| crystal | symmetry | system | functional | result |
|---|---|---|---|---|
| Ge7Si4C | Cm, monoclinic | neutral Si antisite on the Ge site (site 5 of 7), simulation box of 36 atoms | hybrid DFT (HSE06) | density of states within about 0.4 eV of the Fermi level 0.036 states/eV per atom |
| Y5Si3 | P63/mcm | W substituting for Si, 1 in 12 | DFT (PBEsol) | substitution energy 3.83 eV |